Simulation summary

Task: estimate the rev-vdW-DF2 result for CHCHCHCHCH adsorbed on the Ni/Si termination of NiSi(111).
Answer: shortest bond from adsorbate C to surface Si 1.84 Å, shortest bond from adsorbate C to surface Ni 2.10 Å and longest C-C bond length within the adsorbate 1.55 Å

Q: What does rev-vdW-DF2 give for surface-bound CHC on silicon-terminated CoSi$_2$(111)?
A: The shortest bond from adsorbate C to surface Si is 1.79 Å, the shortest bond from adsorbate C to surface Co is 1.95 Å, the C-C bond length within the adsorbate is 1.34 Å and the C-H bond length within the adsorbate is 1.10 Å.

Q: What does rev-vdW-DF2 give for Ni(CH2CHCH2)Cp adsorbed on Si-terminated NiSi2(111) precovered with 5.2 I per nm² (1.15 nm² cell)?
A: The shortest bond from adsorbate C to surface Si is 1.93 Å, the longest Ni-C bond length within the adsorbate is 2.15 Å and the longest C-C bond length within the adsorbate is 1.49 Å.

Q: What does rev-vdW-DF2 give for CHNH$_2$/IrSi(011), Si-terminated, axes b < a < c?
A: The shortest bond from adsorbate C to surface Si is 1.89 Å, the shortest bond from adsorbate C to surface Ir is 2.17 Å, the shortest bond from adsorbate N to surface Si is 1.99 Å, the C-H bond length within the adsorbate is 1.10 Å, the C-N bond length within the adsorbate is 1.52 Å and the N-H bond length within the adsorbate is 1.03 Å.

Q: What does rev-vdW-DF2 give for CCHCHCHCHC* on Si-terminated C54-TiSi$_2$(111)?
A: The shortest bond from adsorbate C to surface Si is 1.85 Å, the shortest bond from adsorbate C to surface Ti is 2.17 Å and the longest C-C bond length within the adsorbate is 1.49 Å.

Q: What does rev-vdW-DF2 give for CH3CHCH2 adsorbed on Si-terminated tetragonal WSi2(112)?
A: The shortest bond from adsorbate C to surface Si is 1.92 Å, the longest C-H bond length within the adsorbate is 1.11 Å and the longest C-C bond length within the adsorbate is 1.54 Å.

Q: What does rev-vdW-DF2 give for surface-bound CH$_3$CHCH on silicon-terminated TaSi$_2$(10$\bar{1}$2)?
A: The shortest bond from adsorbate C to surface Si is 1.85 Å, the shortest bond from adsorbate C to surface Ta is 2.46 Å, the C-H bond length within the adsorbate is 1.10 Å and the longest C-C bond length within the adsorbate is 1.50 Å.

Task: estimate the rev-vdW-DF2 result for the Si-terminated MoSi$_2$(10$\bar{1}$1) slab (hexagonal bulk structure) with CHCHCHCC adsorbed.
Answer: shortest bond from adsorbate C to surface Si 1.83 Å, shortest bond from adsorbate C to surface Mo 2.32 Å, longest C-C bond length within the adsorbate 1.48 Å and longest C-H bond length within the adsorbate 1.10 Å

Task: estimate the rev-vdW-DF2 result for CH3CH2CH2CH adsorbed on Sc/Si-terminated ScSi(010) (axes c < a < b) (remark: the program warned about an electronic state).
Answer: shortest bond from adsorbate C to surface Si 1.95 Å, shortest bond from adsorbate C to surface Sc 2.44 Å, shortest bond from adsorbate H to surface Sc 2.28 Å and longest C-C bond length within the adsorbate 1.54 Å

Q: What does rev-vdW-DF2 give for CH$_2$CCHC(CH$_2$)OH/PtSi(011), Si-terminated, axes b < a < c?
A: The shortest bond from adsorbate C to surface Si is 1.89 Å, the longest C-C bond length within the adsorbate is 1.49 Å and the C-O bond length within the adsorbate is 1.37 Å.

Q: What does r²SCAN+rVV10 give for CH2 adsorbed on Si(100)-(2×1), with one Cl on each dimer atom (coverage 0.85 per nm², intact) (remark: distant slab atoms move, so it may depend on the cell's size; at best metastable, as a reacted form is lower in r2SCAN+rVV10)?
A: The shortest bond from adsorbate C to surface Si is 1.94 Å, the shortest bond from adsorbate C to surface Cl is 1.85 Å and the largest change in C-H bond length on adsorption is 0.011 Å.

Task: estimate the rev-vdW-DF2 result for C2 adsorbed on Si-terminated ZrSi2(021) (axes c < a < b).
Answer: shortest bond from adsorbate C to surface Si 1.75 Å, shortest bond from adsorbate C to surface Zr 2.52 Å and C-C bond length within the adsorbate 1.28 Å

Task: estimate the rev-vdW-DF2 result for CCHC/HfSi(210) (Si termination, lattice parameters b < c < a).
Answer: shortest bond from adsorbate C to surface Si 1.91 Å, shortest bond from adsorbate C to surface Hf 2.15 Å, longest C-C bond length within the adsorbate 1.44 Å and C-H bond length within the adsorbate 1.10 Å

Q: What does rev-vdW-DF2 give for surface-bound CCHCHCHC on silicon-terminated Mo$_5$Si$_3$(110)?
A: The shortest bond from adsorbate C to surface Si is 1.86 Å, the shortest bond from adsorbate C to surface Mo is 2.27 Å, the longest C-C bond length within the adsorbate is 1.45 Å and the longest C-H bond length within the adsorbate is 1.10 Å.

Task: estimate the rev-vdW-DF2 result for CH$_3$CCH on CsCl-type RuSi(110) terminated by both Ru and Si.
Answer: shortest bond from adsorbate C to surface Si 1.89 Å, shortest bond from adsorbate C to surface Ru 2.07 Å, C-H bond length within the adsorbate 1.10 Å and longest C-C bond length within the adsorbate 1.50 Å

Q: What does rev-vdW-DF2 give for surface-bound HCN on silicon-terminated Mo$_3$Si(110)?
A: The shortest bond from adsorbate C to surface Si is 1.89 Å, the shortest bond from adsorbate C to surface Mo is 2.31 Å, the shortest bond from adsorbate N to surface Si is 1.81 Å, the shortest bond from adsorbate N to surface Mo is 2.19 Å, the C-H bond length within the adsorbate is 1.11 Å and the C-N bond length within the adsorbate is 1.40 Å.